Computed values

Compound, Space group, System, Method, Remark, Result, expt.
KCsF2, "R-3m, #166", on the lattice of CsAgF2, mBJ, doubtful, reciprocal of the direction-averaged inverse hole effective mass 7.833 mₑ, -
HfZrGeTiO8, "I-4, #82", -, PBE, -, reciprocal of the direction-averaged inverse hole effective mass 2.148 mₑ, -
AlGa2InAs4, "P-4m2, #115", -2.4% uniaxial strain along [100], PBEsol, -, reciprocal of the direction-averaged inverse hole effective mass 0.069 mₑ; elastic strain energy 4.459 meV/atom; tension-positive uniaxial stress -2.516 GPa, -
Mo4Se7S, -, "2D sheet, +2% biaxial strain in its plane", GFN1-xTB (tight binding), -, reciprocal of the direction-averaged inverse hole effective mass 1.607 mₑ; elastic strain energy 7.533 meV/atom; avg. in-plane σ2D (tension > 0) 1.798 N/m, -
Cd2ZnMg3S3Se3, "Cm, #8", -1.5% uniaxial strain along [010], GLLB-SC, -, reciprocal of the direction-averaged inverse hole effective mass 0.519 mₑ, -
Ga3Sc3YN7, "R3m, #160", -, SCAN, -, reciprocal of the direction-averaged inverse hole effective mass 0.633 mₑ, -
gamma-Ge3N4, "Fd-3m, #227", +1% uniaxial strain along [110], PBE, doubtful, reciprocal of the direction-averaged inverse hole effective mass 0.789 mₑ, -
Ti2PbGeO6, "P4mm, #99", -, r²SCAN, -, reciprocal of the direction-averaged inverse hole effective mass 0.605 mₑ, -
In2Cd3GeO8, "Cm, #8", -, r²SCAN, -, reciprocal of the direction-averaged inverse hole effective mass 3.616 mₑ, -
cubic K3Sb, Fm-3m, -, LDA, doubtful, reciprocal of the direction-averaged inverse hole effective mass 0.851 mₑ, -
Mo3WS3Se5, "P3m1, #156", "+3% biaxial strain in the (0001) plane, other dimensions held", GFN1-xTB (tight binding), -, reciprocal of the direction-averaged inverse hole effective mass 1.224 mₑ; elastic strain energy 17.93 meV/atom; average of the two in-plane principal stresses (tension taken as positive) 4.831 GPa, -
SnGeSeTe, "P4mm, #99", -, r²SCAN, doubtful: the gap is so narrow that the bands may be inverted, reciprocal of the direction-averaged inverse hole effective mass 0.148 mₑ, -
Zn2CdMgS4, "P3m1, #156", -, PBEsol, -, reciprocal of the direction-averaged inverse hole effective mass 0.607 mₑ, -
theta-Al2O3, -, -, PBE, -, reciprocal of the direction-averaged inverse hole effective mass 4.445 mₑ, -
anatase TiO2, I41/amd, +2.4% biaxial strain in the (001) plane, r²SCAN, -, reciprocal of the direction-averaged inverse hole effective mass 1.443 mₑ, "unstrained TiO2 (anatase, I41/amd): hole mass 0.8 m_e (298 K)"
ZrTi3O8, Immm, -1% biaxial strain in the (001) plane, PBEsol, -, reciprocal of the direction-averaged inverse hole effective mass 2.407 mₑ; elastic strain energy 4.626 meV/atom; average of the two in-plane principal stresses (tension taken as positive) -6.484 GPa, -
Cs3Bi2Br9, P-3m1, +1.5% uniaxial strain along [1-100], PBE+D4, -, reciprocal of the direction-averaged inverse hole effective mass 1.181 mₑ, -
AlBN2, "R3m, #160", -, PBEsol, doubtful, reciprocal of the direction-averaged inverse hole effective mass 0.698 mₑ, -
AlGa2As3, "Cc, #9", -, PBEsol, -, reciprocal of the direction-averaged inverse hole effective mass 0.127 mₑ; ΔE vs. Imm2 order -0.011 meV/atom, -
cubic perovskite HfCaO3, -, -, PBE, doubtful, reciprocal of the direction-averaged inverse hole effective mass 1.283 mₑ, -
Zn2SeTe, P3m1, -, LDA, -, reciprocal of the direction-averaged inverse hole effective mass 0.207 mₑ; G_VRH 27.93 GPa; Young's modulus (Voigt–Reuss–Hill average) 72.90 GPa; elastic stiffness c11 101.7 GPa; elastic stiffness c12 46.13 GPa, -
SnSc2PbO6, "R32, #155", -, PBEsol, -, reciprocal of the direction-averaged inverse hole effective mass 3.163 mₑ, -
MgZnF4, I41/amd, -, rev-vdW-DF2, doubtful, reciprocal of the direction-averaged inverse hole effective mass 2.442 mₑ, -
Al4PAs3, "Amm2, #38", -, r²SCAN, -, reciprocal of the direction-averaged inverse hole effective mass 0.286 mₑ; G_VRH 46.62 GPa; Young's modulus (Voigt–Reuss–Hill average) 117.0 GPa; Hill-averaged Poisson ratio 0.254; HV (empirical estimate) 7.040 GPa, -